| Crystal | Case | Theory | Remark | Result |
|---|---|---|---|---|
| a-InGaZnO4 (low density, 5.53 g/cc) | In atom (bonded to 6 O at 2.08 to 2.55 Å), quenched, defect-free, sample ID 1 | r2SCAN with semicore states | such values missed their lab check, which had only other elements; a learned potential made the glass | indium-115 quadrupolar coupling C_Q -240 MHz |
| Ir(C2H4) on the silicon-terminated IrSi(011) surface, Miller index referred to axes b < a < c | - | rev-vdW-DF2 | - | minimum adsorbate–surface Ir–Si distance 2.29 Å; shortest adsorbate-surface Ir-Ir bond length 2.65 Å; longest iridium-carbon bond length in the adsorbate 2.16 Å; d_C–H of the adsorbed species 1.09 Å; C–C bond distance in the adsorbate 1.42 Å |
| alpha-quartz SiO2 | complex of arsenic incorporated on the silicon sublattice and arsenic incorporated on the silicon sublattice (AsSi–AsSi), charge +1, spin 1/2, about C1 symmetry, nucleus: O with 1 Si at 1.64 Å and 1 As at 1.72 Å, 1.72 Å from the atom with the most spin | r2SCAN on HSE06 geometries | this charge is never the stable one; in a test radical the isotropic part was over 25% off the all-electron value | isotropic ¹⁷O hyperfine constant A_iso -83.3 MHz; electron–nuclear dipolar coupling constant T for ¹⁷O (A∥ = A_iso + 2T) -8.39 MHz |
| amorphous HfO2 with 6.7 OH groups/nm² | C atom (in C11H24HfN3; bonded to H, 2 C and Hf; one of 5 alike) of reacted HfCp(NMe2)3 (split into C9H17HfN2 (on O) and C2H7N (with H from the slab, with no bond to the surface)), coverage = 0.84/nm2 | PBEsol ΔSCF on r2SCAN+rVV10 geometries | not checked against measurements; one small patch, and a learned potential made the glass; other products may be lower | C 1s XPS chemical shift vs. C bonded to H, 2 C and Hf in the free HfCp(NMe2)3 molecule -1.69 eV |